Computed values

Crystal  Space group  System  Method  Remark  Result
ZnAuHfMg  F-43m  -  r2SCAN  -  DOS within ~0.2 eV of EF 0.347 states/eV per atom; mean magnitude of the group velocity on the Fermi surface 7.072 10⁵ m/s
Hg2Pb2SeTe3  R-3m  -  HSE06  doubtful  DOS within ~0.2 eV of EF 0.169 states/eV per atom
Y3PtAl3Sn2  P-62m  on the lattice of Y3CoAl3Sn2  r2SCAN  -  DOS within ~0.2 eV of EF 0.447 states/eV per atom
δ-SnAu  -  -  PBEsol  -  DOS within ~0.2 eV of EF 0.328 states/eV per atom; mean magnitude of the group velocity on the Fermi surface 11.53 10⁵ m/s
Pd2La2SiAs  P-6m2  -  LAK  -  DOS within ~0.2 eV of EF 0.379 states/eV per atom
Mg6ZnGa  Pm-3  -  MS-PBEl  -  DOS within ~0.2 eV of EF 0.315 states/eV per atom
Sn2Ge3  C2/m  -  revTPSS  -  DOS within ~0.2 eV of EF 0.041 states/eV per atom
SnCuMg2  P4/mmm  -  HSE06  doubtful: it relaxed to a cell whose proportions differ from the given one's by over 8%  DOS within ~0.2 eV of EF 0.318 states/eV per atom; mean magnitude of the group velocity on the Fermi surface 11.57 10⁵ m/s; c11 75.89 GPa; c12 33.96 GPa; c13 57.04 GPa; c33 48.87 GPa